Computed values

Q: What does DFT-LDA give for SnO2 [P6222] (remark: doubtful: it includes the strain energy of another functional's geometry)?
A: The energy difference ΔE with respect to the C2221 phase is 48.20 meV/atom.

Q: What does MACE-MPA-0 (machine-learned potential) give for fluorite-type SiO2 [Fm-3m]?
A: The energy difference ΔE with respect to the C2221 phase is 1158 meV/atom.